Computed values

Task: estimate the r²SCAN+rVV10 result for Cl-covered Ir(111) at a coverage of 15.7 Cl atoms/nm², starting from the clean surface (periodic surface cell, 0.76 nm² in area) (remark: a rebuilt layer, which a real surface needn't reach; from a provisional projection).
Answer: mean ICOHP in the starting surface of the iridium–iridium back bonds that remain intact, surface Ir subsequently bonded to 1 added Cl -1.53 eV and mean ICOHP of remaining iridium–iridium back bonds after the modification at surface Ir attached to 1 added Cl -1.54 eV